According to TASK, an O vacancy near the interface of amorphous Al2O3 on ZnO(11-20) (3.5 Å into the amorphous Al2O3 from interface 2, at a site bonded to 3 Al) (remark: one site in one model; a nearby site is lower; a lower state of another sort isn't counted; not converged with the cell's size; a lower structure may be missing; the same calculation in HSE06 missed its lab check) has a transition level above valence band of ZnO (+2/+1) of 1.98 eV.